DFT results

Q: What does WC give for Cu substituting for Si in hexagonal WSi2 (P6222) (1 in 18) (remark: doubtful: it includes the strain energy of another functional's geometry)?
A: The substitution energy is 0.03 eV.

Q: What does mBEEF give for substitutional tellurium on the iodine site (TeI) (1-fold site) in Tl<sub>2</sub>AgI<sub>3</sub> (R-3) (1 out of 18) (remark: doubtful: it includes the strain energy of another functional's geometry)?
A: The substitution energy is 1.92 eV.

Q: What does HSE06 give for substitutional tantalum on the yttrium site (TaY) in In<sub>9</sub>Y<sub>2</sub>La (P4/mmm) (1 out of 4) (remark: doubtful)?
A: The substitution energy is 3.45 eV.

Task: estimate the r2SCAN result for substitutional cadmium on the gallium site (CdGa) (site 2 of 3) in AlGa<sub>2</sub>Ag<sub>3</sub>Se<sub>6</sub> (I-4) (1 out of 4).
Answer: substitution energy 1.01 eV

Q: What does PBEsol give for substitutional aluminum on the iridium site (AlIr) in A15 IrNb<sub>3</sub> (1 out of 8)?
A: The substitution energy is 0.83 eV.

Task: estimate the PBEsol result for substitutional lanthanum on the yttrium site (LaY) in YMg<sub>2</sub>Ge<sub>2</sub> (I4/mmm) (1 out of 5).
Answer: substitution energy -0.50 eV

Q: What does PET-MAD-S 1.6 (machine-learned potential) give for As substituting for Sb in InGa3P3Sb (Pmm2) (1 in 4)?
A: The substitution energy is -0.60 eV.

Task: estimate the PET-OMat-S (machine-learned potential) result for substitutional strontium on the barium site (SrBa) in Cu<sub>2</sub>BaO<sub>2</sub> (I4<sub>1</sub>/amd) (1 out of 6).
Answer: substitution energy -0.18 eV

Q: What does PBEsol give for Te substituting for Br in CsBrF6 (R-3m) (1 in 4)?
A: The substitution energy is -5.24 eV.

Q: What does AM05 give for substitutional magnesium on the zinc site (MgZn) (site 2 of 2) in BiZn<sub>3</sub>Pd<sub>12</sub> (P4/mmm) (1 out of 6) (remark: doubtful: it includes the strain energy of another functional's geometry)?
A: The substitution energy is -0.57 eV.

Task: estimate the N12 result for substitutional tin on the indium site (SnIn) in InPd<sub>2</sub>Sb (P-6m2) (1 out of 8).
Answer: substitution energy -0.39 eV

Task: estimate the HSE06 result for substitutional indium on the cadmium site (InCd) (next to 2 S and 2 Se) in ZnCd<sub>5</sub>S<sub>4</sub>Se<sub>2</sub> (Pmm2) (1 out of 20).
Answer: substitution energy 1.15 eV